crystal; space group; case; theory; result
wolframite-type TaGaO₄; -; -; r²SCAN+U; "four-phonon contribution to the total scattering rate of heat-carrying phonons at 300 K (BTE, r2SCAN+U) 3.5 %; fraction of bulk lattice thermal conductivity retained at a grain size of 50 nm (300 K, r2SCAN+U) 55.2 %"
NiV4(PO4)6; P-1; temperature: 300; r²SCAN+U; "four-phonon contribution to the total scattering rate of heat-carrying phonons at 300 K (BTE, r2SCAN+U) 10.7 %; Λ50 (r2SCAN+U phonon BTE, 300 K) 23.7 nm"
VMg₂O₃; #12; temperature: 300; r²SCAN+U; "four-phonon contribution to the total scattering rate of heat-carrying phonons at 300 K (BTE, r2SCAN+U) 5.2 %; Λ50 (r2SCAN+U phonon BTE, 300 K) 51.1 nm"
Cu₃K₂Ge₄SiO₁₄; #2; temperature: 300, grain: 20; r²SCAN+U; "four-phonon contribution to the total scattering rate of heat-carrying phonons at 300 K (BTE, r2SCAN+U) 18.4 %; Λ50 (r2SCAN+U phonon BTE, 300 K) 16.0 nm"
NbNa₃O₄; #31; -; r²SCAN+U; four-phonon contribution to the total scattering rate of heat-carrying phonons at 300 K (BTE, r2SCAN+U) 11.3 %
MnVO4; Cmcm; temperature: 300; r²SCAN+U; "four-phonon contribution to the total scattering rate of heat-carrying phonons at 300 K (BTE, r2SCAN+U) 4.7 %; Λ50 (r2SCAN+U phonon BTE, 300 K) 19.3 nm; gain in phonon thermal conductivity at 300 K with a single isotope per element (r2SCAN with a Hubbard U) 0.11 %"
LiAlC₂O₆; #148; -; r²SCAN+U; four-phonon contribution to the total scattering rate of heat-carrying phonons at 300 K (BTE, r2SCAN+U) 17.0 %
Mo₂CaO₄; #227; -; r²SCAN+U+rVV10; "four-phonon contribution to the total scattering rate of heat-carrying phonons at 300 K (BTE, r2SCAN+U) 14.0 %; Λ50 (r2SCAN+U phonon BTE, 300 K) 50.0 nm"
Cu₈Fe₂O₂₁P₄; #5; temperature: 300; r²SCAN+U; "four-phonon contribution to the total scattering rate of heat-carrying phonons at 300 K (BTE, r2SCAN+U) 18.3 %; Λ50 (r2SCAN+U phonon BTE, 300 K) 31.5 nm"
Ti₃Zn₂O₈; #186; -; r²SCAN+U; "four-phonon contribution to the total scattering rate of heat-carrying phonons at 300 K (BTE, r2SCAN+U) 14.3 %; gain in phonon thermal conductivity at 300 K with a single isotope per element (r2SCAN with a Hubbard U) 0.9 %"
Cu₂MgP₂O₈; #1; -; r²SCAN+U+rVV10; "four-phonon contribution to the total scattering rate of heat-carrying phonons at 300 K (BTE, r2SCAN+U) 8.9 %; Λ50 (r2SCAN+U phonon BTE, 300 K) 51.4 nm"
VTiO₃; #148; temperature: 300; r²SCAN+U; "four-phonon contribution to the total scattering rate of heat-carrying phonons at 300 K (BTE, r2SCAN+U) 3.1 %; Λ50 (r2SCAN+U phonon BTE, 300 K) 61.5 nm"
Cu₂SrO₂; #141; -; r²SCAN+U; four-phonon contribution to the total scattering rate of heat-carrying phonons at 300 K (BTE, r2SCAN+U) 19.7 %
VLiSiO₄; #62; temperature: 300; r²SCAN+U; "four-phonon contribution to the total scattering rate of heat-carrying phonons at 300 K (BTE, r2SCAN+U) 8.1 %; Λ50 (r2SCAN+U phonon BTE, 300 K) 32.6 nm"
Ni₄MgO₈; #44; temperature: 300; r²SCAN+U; "four-phonon contribution to the total scattering rate of heat-carrying phonons at 300 K (BTE, r2SCAN+U) 1.0 %; Λ50 (r2SCAN+U phonon BTE, 300 K) 79.0 nm"
SrCa2V2O8; R-3; -; r²SCAN+U; four-phonon contribution to the total scattering rate of heat-carrying phonons at 300 K (BTE, r2SCAN+U) 25.8 %